| compound | symmetry | case | functional | remark | result |
|---|---|---|---|---|---|
| HfWGe2Si2 | P4mm, #99 | - | DFT-PBEsol | - | bulk modulus 165 GPa |
| silver aluminium telluride | P3m1, #156 | - | MACE-MPA-0+D3(BJ) (machine-learned potential) | - | formation energy -0.2 eV/atom |
| RbScGeBr6 | P312, #149 | - | DFT-PBEsol | - | volume 36 Å³/atom |
| Ge2Se3S | Fmm2, #42 | - | DFT-PBEsol | - | formation energy 0.0 eV/atom |
| SrCaMgTeO6 | Cm, #8 | - | r2SCAN+D3(BJ)-ATM | doubtful: the cell and its end members may not have kept one structure | energy of mixing from Sr2MgTeO6 and Ca2MgTeO6 in the C2/m structure 10.08 meV/atom |
| YNi4Ga | Cmmm | on the lattice of YNi4Si | optB88-vdW | - | density of states within about 0.2 eV of the Fermi level 0.497 states/eV per atom |
| AsSCl | P63mc | - | rev-vdW-DF2 | - | elastic constant C13 10.81 GPa; elastic constant C33 30.60 GPa; elastic constant C44 8.99 GPa; Poisson's ratio (Hill average) 0.265 |
| barium scandium oxide (Ba3Sc2O6) | I4/mmm, #139 | - | DFT-PBEsol | - | formation energy -3.1 eV/atom |
| In3BPSb3 | R3m, #160 | - | PET-OMat-S (machine-learned potential) | - | bulk modulus 48 GPa |
| calcium gallium silicide (CaGa2Si2) | P-3m1, #164 | lattice fixed to that of LaGa2Si2 | DFT-r2SCAN | - | resistivity times mean free path, ρλ (along c) 40.72 10⁻¹⁶ Ω m² |
| Sc-Cu-In compound Sc2CuIn | P4/mmm, #123 | - | DFT-r2SCAN | - | volume 20 Å³/atom |
| GaAlAsN | P3m1, #156 | - | SCAN | - | density of states within about 0.2 eV of the Fermi level 0.066 states/eV per atom |